Calculated properties

crystal  space group  system  theory  remark  result
Ba2CdB2O6  -  (100) film, about 8 Å thick  HSE12s  -  electron affinity χ 1.02 eV
CsHg  P-1  -  DFT-r2SCAN  -  density of states N(E) averaged over approximately EF ± 0.4 eV 0.707 states/eV per atom
Ag4Al5  C2/m  -  DFT-r2SCAN  -  density of states N(E) averaged over approximately EF ± 0.4 eV 0.309 states/eV per atom
Ca3AuSn3Ge2  P31m  neutral Ge vacancy defect (v_{Ge}), 27-atom supercell, elemental reference states  DFT-HSE06  doubtful: it includes the strain energy of another functional's geometry  E_f 0.46 eV
Ba3Pd4Au4  I-42m  neutral H interstitial (H_{i}), supercell of 33 atoms  DFT-HSE06  -  density of states N(E) averaged over approximately EF ± 0.4 eV 0.141 states/eV per atom
Co3Zn  R-3m  (11-20) surface, 3.8 Å film  DFT-PBEsol  -  ⟨dNN⟩ 2.333 Å; vertical distance between the film's topmost and bottommost nuclei 2.719 Å; shortest nearest-neighbor distance 2.207 Å
Rb4RhO4  C2/m  -  DFT (LDA)  doubtful: the run may have ended in a false, metastable or unconverged electronic or spin state  magnetic moment per atom 0.01 μB per atom
Ni2SnO4  Fd-3m  -  rigid-ion Morse (force field)  -  average volume per atom 11.3 Å3/atom
TaRuSi  P2_1/m  neutral antisite Ru on the Si sublattice (Ru_{Si}) (next to 3 Ru and 6 Ta), 36-atom supercell, elemental reference states  DFT-r2SCAN  -  E_f 2.60 eV
Y3In3ZrTe8  R-3m  -  DFT-HSE06  -  calculated highest occupied to lowest unoccupied eigenvalue gap 0.018 eV
La8AgGa2  C2/m  (1 0 0)-oriented surface, d_slab = 18.1 Å  mBEEF  -  density of states N(E) averaged over approximately EF ± 0.2 eV 1.168 states/eV per atom
HfTiV2Se8  C2/m  sheet, 1 layer  HSE06+D3(BJ)  doubtful: this k-mesh is coarse for a metal  work function φ 5.92 eV
C54 TiSi2  Fddd  Li substituting for Ti, 12.5% Li  DFT-r2SCAN  -  lattice parameter a 4.753 Å; unit-cell parameter b 8.250 Å; c-axis length 8.572 Å; average distance from the impurity site to the 10 nearest atoms 2.709 Å; change in average atomic volume 0.292 %
Sr2SnSb2  P4/mbm  (1 0 0)-oriented surface, d_slab = 12.3 Å  HSEsol+SOC  -  work function φ 2.96 eV
Sr3MnN3  P6_3/m  (0001)-oriented surface, d_slab = 10.4 Å  DFT-HSE06  doubtful  calculated electronic band gap 0.36 eV
In2Ga2AlN5  C2  -  DFT-PBEsol  -  bulk modulus K 167 GPa
TiV5W2  I4/mmm  Sc replacing Ti (Sc_{Ti}), 1 of 4 replaced  MACE-MPA-0 (machine-learned potential)  -  ΔE_sub 1.20 eV
Co5Ni2Al7  C2/m  neutral Ni-on-Al antisite (next to 6 Al, 6 Co and 2 Ni), 28-atom cell  DFT-r2SCAN  -  density of states N(E) averaged over approximately EF ± 0.4 eV 0.384 states/eV per atom; spin polarization near the Fermi level 18.06 %; net magnetic moment of the simulation cell (spin only) 7.811 Bohr magnetons; maximum site-projected spin moment 0.974 Bohr magnetons
ScCo2ZnGe2  P-3m1  Cd substituting for Zn, 1 in 6  DFT (LDA)  doubtful: it includes the strain energy of another functional's geometry  ΔE_sub 1.40 eV
BaCaNi4Ge2  P-6m2  (11-20)-oriented surface, d_slab = 6.1 Å  DFT-HSE06  doubtful  density of states N(E) averaged over approximately EF ± 0.2 eV 0.483 states/eV per atom
HfAuIn  P-6m2  Ag replacing Au (Ag_{Au}), 1 of 12 replaced  DFT-r2SCAN  -  lattice parameter a 4.686 Å; c-axis length 3.146 Å; average distance from the impurity site to the 3 nearest atoms 2.683 Å; change in average atomic volume 0.037 %
W3MoSe5Te3  P1  neutral W vacancy defect (v_{W}) (next to 3 Se and 3 Te), 24-atom supercell, elemental reference states  r2SCAN+rVV10  -  E_f 3.31 eV
Y3MnAl3Si2  P-62m  -  PET-OMat-S (machine-learned potential)  not the ground state  average volume per atom 19.3 Å3/atom
Mo4Se6TeS  P1  -  rVV10  -  E_f -0.48 eV/atom
CoNiCu4  Cm  (0 1 0)-oriented surface, d_slab = 6.1 Å  DFT-HSE06  -  density of states N(E) averaged over approximately EF ± 0.2 eV 0.199 states/eV per atom; spin polarization near the Fermi level 7.05 %; maximum site-projected spin moment 2.170 Bohr magnetons
Pd2Ge  P31m  Li replacing Pd (Li_{Pd}) (11-fold site), 1 of 18 replaced  r2SCAN+SOC  -  density of states N(E) averaged over approximately EF ± 0.4 eV 0.198 states/eV per atom
RuNi4Al5  P4/mmm  -  DFT-HSE06  -  calculated electronic band gap 0.00 eV
TaSi3C4  Amm2  neutral Ta vacancy, 32-atom cell  vdW-DF-cx  -  density of states N(E) averaged over approximately EF ± 0.4 eV 0.097 states/eV per atom
MgCdZn4O6  C2/m  (1 0 0)-oriented surface, d_slab = 19.5 Å  DFT-r2SCAN  -  VBM depth below vacuum 5.57 eV
Zn4SSe3  P-4m2  -  DFT-HSE06  -  calculated largest energy gap near the Fermi level 2.584 eV; calculated highest occupied to lowest unoccupied eigenvalue gap 2.584 eV
Bi3AsSe2  C2/c  -  DFT-HSE06  -  calculated electronic band gap 0.00 eV
pseudowollastonite-type strontium metasilicate  -  Ag replacing Sr (Ag_{Sr}) (site 2 of 2), 1 of 6 replaced  r2SCAN+D3(BJ)-ATM  doubtful: it includes the strain energy of another functional's geometry  ΔE_sub 8.50 eV